| crystal | case | method | remark | ΔH_f (q = +1) [eV] | ΔH_f (q = 0) [eV] | ΔH_f (q = -1) [eV] |
|---|---|---|---|---|---|---|
| interstitial H near the interface of amorphous Al2O3 on β-Ga2O3(-201) | 1.2 Å into the amorphous Al2O3 from interface 2, bonded to 1 O at charge +1, bonded to 1 Ga at charge -1, Fermi level at the VBM of β-Ga2O3, against H2 molecules | HSE06 | one site in one model; not checked against measurements | -3.54 | 2.33 | 4.54 |